DFT results

zinc indium nitride Zn6In2N (space group #225) | PBEsol | lowest zone-center optical phonon frequency (negative if imaginary) 48.76 cm-1 | electron-phonon coupling strength λ 0.748 | electronic mean free path at room temperature 6.060 nm
Cs2H2FCl3 (space group Fmm2), -1.2% uniaxial strain along [100] | r2SCAN | lowest zone-center optical phonon frequency (negative if imaginary) 22.42 cm-1 | mean high-frequency relative permittivity 2.306 | directionally averaged long-wavelength refractive index 1.518